Simulation summary

compound & case & theory & remark & result \\
\hline
the reaction Si2H6* → SiH3SiH2* + H* on Si-terminated tetragonal MoSi2(112) precovered with 9.7 CO per nm² & 1.24 nm² cell & RPBE//rev-vdW-DF2 & the layer has a lower arrangement that the search missed; the surface itself rearranges; the layer rearranges into a higher form than its reference, and a lower one may exist; may include a further rebuilding of the surface; a lower path may have been missed; any barrier to entering the layer is left out; the top lies below the separated reactants or products & transition-state energy relative to the gas-phase reactant 1.45 eV \\
elementary step RhCl(CO)$_2$* → RhCl(CO)* + CO* on Rh(111) at an Zn precoverage of 15.9 nm⁻² & slab cell with a surface area of 1.01 nm² & RPBE//rev-vdW-DF2 & - & transition-state energy relative to the gas-phase reactant 0.09 eV; transition-state energy relative to that on the clean surface, both referenced to the gas phase 1.75 eV \\
HCOOH* → HCO* + OH* elementary step on ruthenium (0001) with 0.6 p-cymene molecules per square nanometre & 1.59 nm² cell, cymene: p-cymene & RPBE//rev-vdW-DF2 & any barrier to entering the layer is left out & transition-state energy relative to the gas-phase reactant 0.52 eV \\
reaction Ir(EtCp)(chd)* → Ir(cyclo[CH2CHCHCHCHCH])(EtCp)* + H* on Ir(111) precovered with 3.7 NH per nm² & 1.61 nm² cell, chd: 1,3-cyclohexadiene & r2SCAN+rVV10//rev-vdW-DF2 & the same calculation in rev-vdW-DF2 missed its lab check on clean surfaces' barriers; the layer has a lower arrangement that the search missed; the search may have missed a lower arrangement of the layer; any barrier to entering the layer is left out & transition-state energy relative to the gas-phase reactant -0.24 eV \\
the reaction SiH4* → SiH3* + H* on Si-terminated MnP-type RhSi(011) (axes b < a < c) precovered with 8.8 Cl per nm² & 1.58 nm² cell & rev-vdW-DF2 & this method missed its lab check on clean surfaces' barriers; any barrier to entering the layer is left out; the saddle is mainly another motion than the bond's breaking & transition-state energy relative to the gas-phase reactant 0.11 eV \\
reaction TiCpCl3* → Ti(cyclo[CCHCHCHCH])Cl3* + H* on Al-terminated Al3Ti(110) precovered with 2.9 CH3CH(CH2)CH3 per nm² & 1.4 nm² cell & RPBE//rev-vdW-DF2 & the layer rearranges into a higher form than its reference, and a lower one may exist; the search may have missed a lower arrangement of the layer; any barrier to entering the layer is left out & transition-state energy relative to the gas-phase reactant 2.96 eV \\
HCOOH* → COOH* + H* on Mo(321) precovered with 3.6 N(CH$_3$)$_2$/nm² & 1.11 nm² cell & r2SCAN+rVV10//rev-vdW-DF2 & the same calculation in rev-vdW-DF2 missed its lab check on clean surfaces' barriers; any barrier to entering the layer is left out & transition-state energy relative to the gas-phase reactant -1.64 eV \\
reaction Cu(dmap)2* → Cu(dmap)* + dmap* on Al-terminated θ-CuAl2(001) precovered with 16.4 H per nm² & 1.83 nm² cell, dmap: 1-dimethylamino-2-propoxide & r2SCAN+rVV10//rev-vdW-DF2 & the same calculation in rev-vdW-DF2 missed its lab check on clean surfaces' barriers; the surface itself rearranges; the layer rearranges into a higher form than its reference, and a lower one may exist; may include a further rebuilding of the surface & transition-state energy relative to the gas-phase reactant -3.81 eV \\
conversion of surface-bound SiI$_3$N(C(CH$_3$)(NCH(CH$_3$)$_2$))(CH(CH$_3$)$_2$) to surface-bound SiI$_2$N(C(CH$_3$)(NCH(CH$_3$)$_2$))(CH(CH$_3$)$_2$) plus one iodine adatom on the cobalt/silicon-terminated (110) face of CoSi$_2$ & - & RPBE//rev-vdW-DF2 & further bonds break past the saddle & transition-state energy relative to the gas-phase reactant 1.22 eV \\
reaction Si2Cl6* → 2 SiCl3* on Si-terminated PtSi(011) (axes b < a < c) precovered with 17.7 Pt per nm² & 1.58 nm² cell & RPBE//rev-vdW-DF2 & a lower path, on which other bonds change too, may exist; only an estimate, as no saddle converged & transition-state energy relative to the gas-phase reactant 1.53 eV \\
reaction NiCp(NO)* → Ni(cyclo[CCHCHCHCH])(NO)* + H* on Al/Ni-terminated NiAl(110) precovered with 3.0 (Cp) per nm² & 1.64 nm² cell & r2SCAN+rVV10//rev-vdW-DF2 & the same calculation in rev-vdW-DF2 missed its lab check on clean surfaces' barriers; any barrier to entering the layer is left out & transition-state energy relative to the gas-phase reactant -0.05 eV \\
cleavage of Si$_2$Cl$_6$* to 2 SiCl$_3$* on Si-terminated NiSi$_2$(111) at 5.2 CH$_2$CHCH$_2$ nm⁻² precoverage & 1.15 nm² cell & optB88-vdW//rev-vdW-DF2 & the same calculation in rev-vdW-DF2 missed its lab check on clean surfaces' barriers; the layer has a lower arrangement that the search missed; the barrier may be too high, as the path starts above the reactants' lowest state; the surface itself rearranges; the layer rearranges into a higher form than its reference, and a lower one may exist; the search may have missed a lower arrangement of the layer; the barrier may be too low, as DFT didn't follow the whole path & transition-state energy relative to the gas-phase reactant 5.96 eV \\